Simulation summary

The (110) surface plane of K2RbP (Fm-3m, cubic) (film thickness 8.4 Å) was studied in HISS, where its ionization potential equals 2.72 eV.

Within SG4, germanium at the bismuth position (GeBi) in Bi3Sr5 (P63/mcm, hexagonal) (on 1 of 12 sublattice sites) is found to have a density of states within about 0.4 eV of the Fermi energy of 0.320 states/eV per atom.

Within DFT-LDA, a neutral molybdenum-on-germanium antisite defect (MoGe) (site 3 of 3) in Mo4Ge3Si5 (P4mm, tetragonal) (48-atom cell, chemical potentials of the pure elements) (remark: doubtful: it includes the strain energy of another functional's geometry) is found to have an E_f of 2.56 eV.

CdAg2GeSe2Te2 (C2, monoclinic) was studied in r2SCAN meta-GGA, where its lattice parameter a equals 13.75 angstrom, its b-axis lattice constant equals 6.138 angstrom and its lattice constant c equals 6.110 angstrom.

A neutral yttrium-site vacancy (VY) (17-fold site) in Al2Zn9Y3 (C2/m, monoclinic) (28-atom cell, chemical potentials of the pure elements) was studied in r2SCAN meta-GGA, where its E_f equals 3.53 eV.

Within r2SCAN meta-GGA, the (10-10) surface plane of RhLiS2 (P-3m1, trigonal) (film thickness 9.3 Å) is found to have a conduction band minimum below the vacuum level of 5.33 eV.

Within MVS, AlNbZrC (P-3m1, trigonal) is found to have a density of states within about 0.2 eV of the Fermi energy of 0.322 states/eV per atom.

Within PET-OMat-S (machine-learned potential), AlAuHf (P63/mmc, hexagonal) is found to have a volume per atom of 18.1 Å3/atom.